DFT results

alpha-quartz SiO2 in P3221, Ge substituting for Si, 1 in 9; HSE06@PBE; computed widest gap near the Fermi level: 7.036 eV; computed gap between filled and empty levels: 7.036 eV [experiment: undoped SiO2 (quartz, P3121): band gap 9.0 eV (approximate)]
GeO4Sn(010) in Cmmm, orthorhombic, 13.1 Å film; PBE (remark: doubtful: it includes the strain energy of another functional's geometry); surface energy: 0.88 J/m²